Computed values

ZB GaN containing 37.5% magnesium and 12.5% tungsten (cation basis), stress-free, one quasi-random Ga24Mg18W6N48 cell
functional: LDA
remark: not checked against measurements
unit-cell dimension a: 4.576 Å

bare AlN(10-10), ordered monolayer of the thiol C6HF5S (R-SH → RS* + H*, R = pentafluorophenyl, H* on a surface anion), 3.24 molecules per nm², 2 per cell
functional: rev-vdW-DF2
remark: this kind of calculation missed its lab check
height of the monolayer's topmost atom above that of the uncoated surface, excluding hydrogen atoms: 5.8 Å

amorphous Ga-Zn oxide (Ga:Zn = 1:2), O atom (bonded to 2 Ga and 1 Zn; 3.61 Å from the defect) (the lower in coupling of 2 such) at an O vacancy (charge +2; the missing O was bonded to 4 Zn; nearest metals Zn at 2.2 Å, Zn at 2.6 Å, Zn at 2.8 Å, Ga at 3.1 Å and Zn at 3.3 Å)
functional: HSE06 on r²SCAN geometries
remark: such values missed their lab check; a learned potential made the glass; includes a lasting rearrangement of the glass; the sign means little, as η is near 1
oxygen-17 quadrupolar coupling C_Q: -4.27 MHz

amorphous oxide of In and Ga in the atomic ratio 1:2, O atom (of a hydroxyl; neighbours Ga at 1.86 Å (which has 4 O), In at 2.26 Å (5 O); H at 0.986 Å; 0.99 Å from the defect) at interstitial H (charge -1; as a hydroxyl; nearest metals Ga at 2.4 Å, In at 2.7 Å, Ga at 2.8 Å, Ga at 3.1 Å and Ga at 3.2 Å)
functional: r²SCAN ΔSCF
remark: a learned potential made the glass; metals trap two of the electrons, and in HSE06 such forms are almost never as stable as charge +1; includes a lasting rearrangement of the glass; without the cell's charged background, about 0.2 eV higher per unit of positive charge
EB(O 1s) − ⟨EB(O 1s, defect-free film)⟩: 0.66 eV

alpha-cristobalite SiO2 (101) surface carrying 4.9 × 10¹⁴ single silanols/cm², band of the Si-O stretch of OH bonded to Si and Sn (one mode per cell) at the reacting site after the step Sn-O-H* + HfCl4 → Sn-O-HfCl3* + HCl (earlier: SnCl4 binds at O-H and loses Cl as HCl, then H2O replaces the grafted group's Cl with OH, releasing HCl (three times)), 1.6 nm² cell
functional: r²SCAN+rVV10
remark: such values missed their lab check in r2SCAN+rVV10; the product may have lower forms; less sure, as it couples to atoms that were held
harmonic wavenumber: 804 cm-1
harmonic frequency ω of the deuterated analog (D for H): 787 cm-1

elemental silicon, Si–As complex (Si_i–As_Si), net spin 1 μB at charge +2 and 0 μB at charge +1, in a metastable form at charge +1
functional: HSE06
remark: one charge is never the lowest (negative U); it has rearranged away from the named sites; the pair isn't bound at some charges
offset ΔQ of the potential energy curve minima for charge states +2 and +1: 2.62 amu^½ Å
peak atomic displacement for the +2/+1 charge-state pair: 0.47 Å

ordered Ga0.875Al0.125As (space group F-43m), Bi substituting for Ga (BiGa), an ordered alloy, on the 4a site with 4 As neighbours at a mean 2.46 Å
functional: r2SCAN
nearest-neighbour distance dNN of Bi (neighbour: As), charge 0: 2.77 Å
magnitude of the Bi displacement from its lattice site for defect charge 0: 0.28 Å

dititanium nitride (space group P4_2/mnm), vacancy-assisted Zr migration, on Ti's site, paired with a vacancy of Ti
functional: r2SCAN
μ(Zr) in the lowest-energy state: 0 Bohr magnetons
ground-state relaxation volume: 3.1 Å^3
shortest Zr-N distance in the lowest-energy state: 2.15 Å